First-principles data

[PBEsol] ordered Sc₀.₅In₀.₅N in R3̄m, #166, Ge_N defect, 1 of 14 replaced: lattice constant a = 3.327 Å, lattice constant c = 15.77 Å, mean distance from the doped site to its 6 nearest neighbours = 2.534 Å, change in volume per atom = 6.006 %
[HSE06@PBE] rutile GeO2 in P42/mnm, (001) surface, 7.2 Å film: ionization potential = 8.4 eV
[PBEsol] γ-zirconium monohydride, neutral Hᵢ defect, 32-atom simulation cell: largest shift of a host atom = 0.047 Å
[LDA] KLaTi₂O₆ in I4̄2m, #121: mean electron mass = 0.92 electron masses
[PBE] Co₄NiPt₃B₄ in Amm2, #38 (remark: doubtful: it includes the strain energy of another functional's geometry): energy of mixing from CoNiB and CoPtB in the Fmmm structure = -33.72 meV/atom
[PET-OMat-S (machine-learned potential)] CoNiAl₂ in P2₁, #4: bulk modulus = 154 GPa
[PBEsol] orthorhombic Cu2GeSe3 in Imm2, (010) surface, 11.9 Å film (remark: doubtful: it includes the strain energy of another functional's geometry): surface energy = 0.3 J/m²
[PBE] CuSnO₂ in P4/nmm, #129, (100) surface plane, thickness t = 5.7 Å (remark: doubtful: it includes the strain energy of another functional's geometry): surface energy = 0.4 J/m²
[r2SCAN+D3(BJ)] Sn₃ZnO₄ in Pmm2, #25, freestanding sheet, layer count 2: hole mass (harmonic mean over directions) = 0.671 m_e
[PBEsol] NbCo6Ge6 in P6/mmm, (10-11) surface, 7.5 Å film: mean distance to the nearest neighbour = 2.380 Å, distance between the film's outermost nuclei = 6.281 Å, shortest distance between two atoms = 2.265 Å
[PBEsol] Zr2NbCN2 in Imm2, O substituting for N (site 1 of 2), 10% O: density of states within about 0.4 eV of the Fermi level = 0.351 states/eV per atom
[r2SCAN] K₂Au₃ in Immm, #71, (100) surface plane, thickness t = 7.3 Å: mean distance to the nearest neighbour = 2.964 Å, distance between the film's outermost nuclei = 5.599 Å, shortest distance between two atoms = 2.655 Å
[PBE] β-LiPb, (110) surface plane, thickness t = 12.6 Å: mean distance to the nearest neighbour = 3.056 Å, distance between the film's outermost nuclei = 10.11 Å, shortest distance between two atoms = 3.035 Å
[PET-OMAD-S (machine-learned potential)] SnGe4Si in P3m1, In substituting for Sn, 1 in 4: substitution energy = 0.3 eV
[PBE] Na2AlInSi4O12 in C2, Li substituting for Na (site 2 of 2), 1 in 4: computed widest gap near the Fermi level = 4.238 eV, computed gap between filled and empty levels = 4.238 eV
[PBE] Li₂NbBiO₆ in R3̄, #148: static permittivity = 45
[r2SCAN] In₂GaAlN₄ in I4̄, #82: computed widest gap near the Fermi level = 1.217 eV, computed gap between filled and empty levels = 1.217 eV
[r2SCAN] In₃Ga₂AlN₆ in P3m1, #156, Fe_Ga defect (site 2 of 2), 1 of 6 replaced: computed widest gap near the Fermi level = 0.424 eV, computed gap between filled and empty levels = 0.424 eV
[B3LYP] Y₃Sc₂GaN₆ in P3m1, #156, neutral Sc_Y defect (site 3 of 3), 36-atom simulation cell: computed widest gap near the Fermi level = 1.803 eV, computed gap between filled and empty levels = 1.803 eV
[HSE06@PBE] ordered Cd₀.₅Zn₀.₅Te in R3m, #160, neutral V_Te defect (next to 3 Cd and 1 Zn), 28-atom simulation cell: computed widest gap near the Fermi level = 1.842 eV, computed gap between filled and empty levels = 1.842 eV
[PBEsol] GeSi9 in R3m, Al substituting for Si (site 4 of 9), 1 in 36: substitution energy = 1.0 eV
[SevenNet-l3i5 (machine-learned potential)] InTaO₂S₂ in Cmmm, #65: bulk modulus = 101 GPa
[PBE+D3(BJ)] HfZrSnSe6 in P3m1, As substituting for Se (site 1 of 6), 1 in 24: largest spin moment on one atom = 0.137 μB
[GFN1-xTB (tight binding)] Mo3NbS4Se4 in P3m1: density of states within about 0.4 eV of the Fermi level = 0.299 states/eV per atom